First-principles data

Compound & Space group & Case & Theory & Result \\
\hline
SiC & F-43m & Ti on Si's site at the Si core of the 90° Shockley partial, Burgers vector 1/6⟨112⟩, line along ⟨110⟩, glide plane (111), core structure: glide set, with the double-period reconstruction, one defect per 12.3 Å of line & r2SCAN & nearest-neighbor distance of Ti at the dislocation core, charge state 0 2.02 angstrom; net atomic charge of Ti at the dislocation core from Löwdin population analysis, charge state 0 1.19 e; distance from the dislocation core center to the most stable site, q = 0 1.9 angstrom; excess Voronoi volume, in the undecorated dislocation core, of the lowest-energy site for defect charge 0 9.2 % \\
aluminium nitride (AlN) & P63mc, hexagonal & Al-site Ti at an a-type TED, Burgers vector 1/3⟨11-20⟩, line along [0001], glide plane (1-100), core structure: 4 ring, one defect per 10.0 Å of line & r2SCAN & nearest-neighbour distance of Ti in the bulk, charge state +1 1.91 angstrom; Löwdin charge of Ti in the bulk, charge state +1 1.33 e \\